compound; space group; system; theory; remark; result
Ge7Si; P3m1; -; PBEsol; -; formation energy 0.01 eV/atom
rhombohedral VTaCSi; R3m; (0001)-plane biaxial strain: +1.5%; PBE; -; "near-Fermi-level density of states (DOS, window half-width ≈ 0.2 eV) 0.866 states/eV per atom; mean carrier speed at the Fermi energy 3.580 10⁵ m/s; energy difference ΔE with respect to the unstrained lattice 3.720 meV atom⁻¹; average of the two in-plane principal stresses (tension taken as positive) 3.324 GPa"
tetragonal TiGeO4; P-42_1m; -; SevenNet-l3i5 (machine-learned potential); -; formation energy -2.28 eV/atom
orthorhombic FeAsI; Pmn2_1; -; PBEsol+U; -; "orientationally averaged effective hole mass (harmonic average) 0.461 m_0; Hill shear modulus 65.09 GPa; polycrystalline Young's modulus (Hill) 155.4 GPa; ν_VRH 0.194; longitudinal wave velocity of the polycrystalline aggregate 4.777 km s⁻¹"
trigonal ReNbSSe3; P3m1; -; r2SCAN; doubtful: it includes the strain energy of another functional's geometry; formation energy -0.60 eV/atom
tetragonal AlYN2; P4/mmm; -; r2SCAN; -; bulk modulus B0 189 GPa
V6GaPb; Pm-3; -; PET-OMat-S (machine-learned potential); -; lowest zone-center optical phonon frequency (negative if imaginary) 78.78 cm⁻¹
monoclinic InB2N2Sb; Cm; -; PBEsol; -; "lattice constant a 9.699 Å; unit cell dimension b 2.630 Å; lattice constant c 7.768 Å; density ρ 4.982 g/cm³; mean NN distance 1.723 Å; β (conventional cell) 105.7 °"
monoclinic Ni3IrSi4; Cc; uniaxial [001] strain of +0.8%; r2SCAN; -; "lattice constant a 6.520 Å; unit cell dimension b 10.57 Å; lattice constant c 6.731 Å; density ρ 7.893 g/cm³; mean NN distance 2.303 Å; minimum distance from Ir to its nearest neighbors 2.345 Å"
Zn2SnO4; I-42d; -; SevenNet-0+D3(BJ) (machine-learned potential); -; mean atomic volume 12.3 A^3/atom
tetragonal WSO6; P4mm; -; SevenNet-0 (machine-learned potential); -; lowest zone-center optical phonon frequency (negative if imaginary) -217.6 cm⁻¹
tetragonal ordered W0.5Mo0.5O3; P4/mmm; P4/mmm-type order, 33% pairs of dissimilar atoms; r²SCAN+rVV10; -; calculated band gap 0.16 eV